[r²SCAN+rVV10] monoclinic Hg2Cd2ZnTe5 (C2): modulus of rigidity (G) = 15 GPa, Young's modulus = 41 GPa
[DFT (r2SCAN)] hexagonal Sr2ZnGeSi2 (P6_3/mmc): modulus of rigidity (G) = 33 GPa, Young's modulus = 82 GPa
[DFT (r2SCAN)] alpha-Zr2N2S: modulus of rigidity (G) = 85 GPa, Young's modulus = 218 GPa
[r²SCAN+rVV10] trigonal ZnAlSbTe (P3m1): modulus of rigidity (G) = 28 GPa, Young's modulus = 72 GPa
[DFT (r2SCAN)] cubic HfNb2Mo (F-43m): modulus of rigidity (G) = 33 GPa, Young's modulus = 94 GPa
[DFT (r2SCAN)] tetragonal Zr4MoC4 (I4/m): modulus of rigidity (G) = 141 GPa, Young's modulus = 344 GPa
[r²SCAN+rVV10] monoclinic In2Zr3Te6 (C2/m): modulus of rigidity (G) = 24 GPa, Young's modulus = 58 GPa
[DFT (r2SCAN)] rhombohedral MgZr(BO3)2 (R-3): modulus of rigidity (G) = 82 GPa, Young's modulus = 209 GPa